ordered Sc0.6Ga0.4N, (001)-oriented film, thickness ≈ 8 Å, indexed as {110} in the underlying cubic cell / HISS+SOC / ionization potential: 3.41 eV
ordered In0.5Ga0.5As (#115), (100) surface, film 18.7 angstroms in thickness / DFT (PBEsol) / ionization potential: 4.78 eV
ordered Sc0.5In0.5N (#26), (010) surface, film 18.3 angstroms in thickness / DFT (PBEsol) / ionization potential: 5.28 eV
ScBN2 (#156), (11-20) surface, film 6.1 angstroms in thickness / HLE17 / ionization potential: 3.73 eV
YHBrI, neutral missing H atom in a sheet, cell size N_atoms = 36 / DFT (PBEsol) (remark: doubtful) / ionization potential: 3.98 eV
WTiO4 (P21), (001) surface, 15.2 Å film / DFT (PBEsol) / ionization potential: 6.01 eV
Pb3SnSe3Te (#99), (110) surface, film 9.4 angstroms in thickness / WC / ionization potential: 4.14 eV
CdGa2HfO6 (#164), (10-10) surface, film 11.9 angstroms in thickness / GAM / ionization potential: 5.58 eV
K2TlBr3 (Immm), (010) surface, 9.8 Å film / DFT (PBEsol) / ionization potential: 5.49 eV
MgBeCd2Te4 (#8), (010) surface, film 4.4 angstroms in thickness / DFT (r2SCAN) / ionization potential: 5.84 eV
FrKI2 (R-3m), (11-20) surface, 13.0 Å film / mBEEF / ionization potential: 5.61 eV
AgInP2Se6 (#163), nanosheet, 1-layer slab / HSE06+D3 / ionization potential: 6.03 eV
cadmium telluride (CdTe) (#61), (010) surface, film 9.2 angstroms in thickness / DFT (r2SCAN) / ionization potential: 5.69 eV [experiment: CdTe (phase not stated): ionisation energy = 5.78 eV (p-type, quoted as hole affinity)]
gallium nitride (GaN), (110)-oriented film, thickness ≈ 8 Å, Sc substituted for the outermost Ga / HSEsol / ionization potential: 3.49 eV
Ag3PSe4 (#31), (100) surface, film 7.8 angstroms in thickness / DFT (LDA) / ionization potential: 5.66 eV
RaZnPF (#129), (100) surface, film 8.3 angstroms in thickness / SOGGA / ionization potential: 3.61 eV